DFT results

According to r²SCAN, CoNi₂RhIr [P2₁/m] has a principal component of the electric field gradient at the iridium site of 4.76 ×10²¹ V/m², an iridium electric field gradient (EFG) asymmetry parameter of 0.20, an Ir quadrupolar coupling magnitude of 93.9 MHz and a highest ν_NQR(Ir) of 47.3 MHz. At the r²SCAN level, Y₂Rh₃IrGe₄ [P-4m2] shows a principal component of the electric field gradient at the iridium site of -3.03 ×10²¹ V/m², an iridium electric field gradient (EFG) asymmetry parameter of 0.00, an Ir quadrupolar coupling magnitude of 59.7 MHz and a highest ν_NQR(Ir) of 29.8 MHz. At the r²SCAN level, LaPt₃Si [P4mm] shows a principal component of the electric field gradient at the lanthanum site of 1.46 ×10²¹ V/m², a La quadrupolar coupling magnitude of 7.26 MHz and a highest ν_NQR(La) of 1.56 MHz. According to r²SCAN, YPt₂In₃ [P6/mmm] has a principal component of the electric field gradient at the platinum site of -2.99 ×10²¹ V/m² and a platinum electric field gradient (EFG) asymmetry parameter of 0.00. According to r²SCAN, Mg2Pt3Ge [P63/mmc] has a principal component of the electric field gradient at the platinum site of -18.1 ×10²¹ V/m² and a platinum electric field gradient (EFG) asymmetry parameter of 0.94. According to r²SCAN, Y₂HfPt₂ [P4/mbm] has a principal component of the electric field gradient at the hafnium site of 25.2 ×10²¹ V/m², a Hf quadrupolar coupling magnitude of 2057 MHz and a highest ν_NQR(Hf) of 441 MHz. According to r²SCAN+rVV10, BiAuF₈ [P2₁/m] has a principal component of the electric field gradient at the gold site of 4.19 ×10²¹ V/m² and a gold electric field gradient (EFG) asymmetry parameter of 0.66. According to r²SCAN, Sr₄PtAu₃ [Pmm2] has a principal component of the electric field gradient at the platinum site of 11.8 ×10²¹ V/m² and a platinum electric field gradient (EFG) asymmetry parameter of 0.96. At the r²SCAN level, Ta₄AuC₂P [P-6m2] shows a principal component of the electric field gradient at the phosphorus site of -0.18 ×10²¹ V/m². According to r²SCAN, CaLa₆Zn₂ [C2/m] has a principal component of the electric field gradient at the calcium site of 1.12 ×10²¹ V/m², a calcium electric field gradient (EFG) asymmetry parameter of 0.41, a Ca quadrupolar coupling magnitude of 1.11 MHz, a highest ν_NQR(Ca) of 0.233 MHz, a principal component of the electric field gradient at the zinc site of 1.22 ×10²¹ V/m² and a zinc electric field gradient (EFG) asymmetry parameter of 0.36. According to r²SCAN, CoNi₄Ir [P-1] has a principal component of the electric field gradient at the cobalt site of 0.67 ×10²¹ V/m², a Co quadrupolar coupling magnitude of 6.76 MHz, a highest ν_NQR(Co) of 1.30 MHz, a principal component of the electric field gradient at the iridium site of 1.09 ×10²¹ V/m² and an iridium electric field gradient (EFG) asymmetry parameter of 0.29. At the r²SCAN level, Y₃Au₂Zn [P4/mmm] shows a principal component of the electric field gradient at the gold site of -3.62 ×10²¹ V/m², a gold electric field gradient (EFG) asymmetry parameter of 0.00, an Au quadrupolar coupling magnitude of 47.9 MHz and a highest ν_NQR(Au) of 24.0 MHz. According to r²SCAN+rVV10, Pd₅IrSe₁₂ [C2/m] has a principal component of the electric field gradient at the iridium site of 11.9 ×10²¹ V/m², an iridium electric field gradient (EFG) asymmetry parameter of 0.01, an Ir quadrupolar coupling magnitude of 235 MHz and a highest ν_NQR(Ir) of 118 MHz. At the r²SCAN level, ScPt₂Ge [P6₃/mmc] shows a principal component of the electric field gradient at the platinum site of -16.3 ×10²¹ V/m² and a platinum electric field gradient (EFG) asymmetry parameter of 0.00. According to r²SCAN, MgIr [C2/m] has a principal component of the electric field gradient at the iridium site of 11.1 ×10²¹ V/m² and an iridium electric field gradient (EFG) asymmetry parameter of 0.85. According to r²SCAN, FeNi₁₄Ir [Amm2] has a principal component of the electric field gradient at the iridium site of 3.83 ×10²¹ V/m², an iridium electric field gradient (EFG) asymmetry parameter of 0.82, an Ir quadrupolar coupling magnitude of 75.6 MHz and a highest ν_NQR(Ir) of 41.9 MHz. According to r²SCAN, Ba₆RhAg₂Au [P2₁/c] has a principal component of the electric field gradient at the gold site of 4.92 ×10²¹ V/m² and a gold electric field gradient (EFG) asymmetry parameter of 0.91. According to r²SCAN+rVV10, BaAuSbSe3 [P21/m] has a principal component of the electric field gradient at the gold site of -8.58 ×10²¹ V/m² and a gold electric field gradient (EFG) asymmetry parameter of 0.62. According to r²SCAN, Ca2AuO2Cl [R-3m] has a principal component of the electric field gradient at the gold site of -45.1 ×10²¹ V/m² and a gold electric field gradient (EFG) asymmetry parameter of 0.00. According to r²SCAN+rVV10, SrYAuTe₃ [Pnma] has a principal component of the electric field gradient at the gold site of 4.45 ×10²¹ V/m², a gold electric field gradient (EFG) asymmetry parameter of 0.30, an Au quadrupolar coupling magnitude of 58.9 MHz and a highest ν_NQR(Au) of 29.9 MHz. According to r²SCAN, Ca2PtGeSi2 [Fmmm] has a principal component of the electric field gradient at the platinum site of 37.6 ×10²¹ V/m², a platinum electric field gradient (EFG) asymmetry parameter of 0.10 and a germanium electric field gradient (EFG) asymmetry parameter of 0.06. At the r²SCAN level, Ta₃AuC₂ [P6₃/mmc] shows a principal component of the electric field gradient at the gold site of -38.6 ×10²¹ V/m², a gold electric field gradient (EFG) asymmetry parameter of 0.00, an Au quadrupolar coupling magnitude of 511 MHz and a highest ν_NQR(Au) of 255 MHz. According to r²SCAN+rVV10, Li₂PbOsCl₈ [P-1] has a principal component of the electric field gradient at the osmium site of 26.4 ×10²¹ V/m², an osmium electric field gradient (EFG) asymmetry parameter of 0.76, an Os quadrupolar coupling magnitude of 548 MHz and a highest ν_NQR(Os) of 299 MHz. According to r²SCAN, La₂PtZn₄Ga₃ [P-4m2] has a principal component of the electric field gradient at the platinum site of 10.5 ×10²¹ V/m² and a platinum electric field gradient (EFG) asymmetry parameter of 0.00. At the r²SCAN+rVV10 level, Ba₂MnPt₃Sb₄ [P-4m2] shows a principal component of the electric field gradient at the manganese site of -0.18 ×10²¹ V/m². At the r²SCAN level, Ni₄IrPt₅ [P4/mmm] shows a principal component of the electric field gradient at the iridium site of 1.53 ×10²¹ V/m², an iridium electric field gradient (EFG) asymmetry parameter of 0.00, an Ir quadrupolar coupling magnitude of 30.2 MHz and a highest ν_NQR(Ir) of 15.1 MHz. According to r²SCAN, Cu₂Au₂In [C2/m] has a principal component of the electric field gradient at the gold site of -5.15 ×10²¹ V/m² and a gold electric field gradient (EFG) asymmetry parameter of 0.41. According to r²SCAN, Ti11Rh9Pt4 [Cmmm] has a principal component of the electric field gradient at the platinum site of 12.2 ×10²¹ V/m² and a platinum electric field gradient (EFG) asymmetry parameter of 0.04. At the r²SCAN level, NbRh₂Ir [P4/mmm] shows a principal component of the electric field gradient at the iridium site of -6.25 ×10²¹ V/m², an iridium electric field gradient (EFG) asymmetry parameter of 0.00, an Ir quadrupolar coupling magnitude of 123 MHz and a highest ν_NQR(Ir) of 61.7 MHz. At the r²SCAN level, Hf2AuC [Cmcm] shows a principal component of the electric field gradient at the gold site of 25.1 ×10²¹ V/m², a gold electric field gradient (EFG) asymmetry parameter of 0.13, an Au quadrupolar coupling magnitude of 331 MHz and a highest ν_NQR(Au) of 166 MHz. According to r²SCAN, Ni7RhPt2 [P-1] has a principal component of the electric field gradient at the rhodium site of -1.50 ×10²¹ V/m², a rhodium electric field gradient (EFG) asymmetry parameter of 0.72, a principal component of the electric field gradient at the platinum site of 1.02 ×10²¹ V/m² and a platinum electric field gradient (EFG) asymmetry parameter of 0.56. According to r²SCAN, BaOs2P2 [I4/mmm] has a principal component of the electric field gradient at the osmium site of 24.8 ×10²¹ V/m² and an osmium electric field gradient (EFG) asymmetry parameter of 0.00.